First-principles data

ScAlN2 [P4/mmm], -0.8% biaxial strain in the (100) plane | PBE+D2 | strain energy E_s 2.209 meV/atom | average in-plane normal stress (+ tensile, − compressive) -4.196 GPa
P4 Sr3 [Fdd2, no. 43], uniaxial strain ε = +1.5% along [001] | PBEsol | strain energy E_s 1.188 meV/atom | stress along the uniaxial loading direction (positive for tension) 1.088 GPa
Cd1 Se1 Te1 Zn1 [P3m1, no. 156], uniaxial strain ε = +0.8% along [11-20] | Stillinger-Weber (force field) | strain energy E_s 0.373 meV/atom | stress along the uniaxial loading direction (positive for tension) 0.539 GPa
In1 N4 Sc2 Y1 [I-4m2, no. 119], +1.5% biaxial strain in (001), no Poisson relaxation | r2SCAN | strain energy E_s 7.483 meV/atom | average in-plane normal stress (+ tensile, − compressive) 6.088 GPa
MgAg5Cd4 [P4/mmm], -3% biaxial strain in the (110) plane, other dimensions held | PET-OMAD-S (machine-learned potential) | strain energy E_s 22.88 meV/atom | average in-plane normal stress (+ tensile, − compressive) -7.479 GPa
bronze-phase TiO2, uniaxial strain ε = -2% along [010] | r2SCAN | strain energy E_s 4.002 meV/atom | stress along the uniaxial loading direction (positive for tension) -5.150 GPa
Al1 Ga3 P4 [Pmm2, no. 25], +3.38% shear, axes [100] and [010] | GFN1-xTB (tight binding) | strain energy E_s 2.068 meV/atom | shear stress 0.895 GPa
In2 N5 Sc2 Y1 [Imm2, no. 44], uniaxial strain ε = +1% along [100] | PBE | strain energy E_s 1.159 meV/atom | stress along the uniaxial loading direction (positive for tension) 2.877 GPa